Computed values

With DFT-HSE06, we obtain for NaLiSeO4 (I-4) a V/N of 15.0 Å^3/atom. With r2SCAN50, we obtain for RbTaSCl4 (C2) (-2% biaxial strain in the (010) plane) a calculated bandgap of 6.24 eV. Calculations on Pb₂Bi₂STe₄ (R3m, no. 160) with r2SCAN+rVV10 (remark: without LO-TO splitting) yield a highest Γ-point phonon frequency of 199 cm^-1. Calculations on LiC₂O₂ (C2/m, no. 12) with DFT-PBEsol yield a lowest optical-branch frequency at the BZ center (negative for an imaginary mode) of 86.49 cm^-1.